Crystal; System; Method; Remark; Trap energy E_T − E_V for the 0/-1 transition, with respect to the a-HfO2 valence band [eV]
an O vacancy with added H near the interface of amorphous HfO2 on amorphous SiO2; 0.8 Å into the amorphous SiO2 from interface 1; HSE06; "one site in one model; a metastable level; includes a wider rearrangement of the stack; this method missed its lab check"; 2.60